DFT results

Compound, Space group, Case, Method, Volume in PBE+MBD-FI [Å³ per atom], Exfoliation energy in PBE+MBD-FI [meV/Å²]
YCCl, C2/m, "scheme: MBD-FI, parts: layers", PBE+MBD-FI, 19.17, 13.1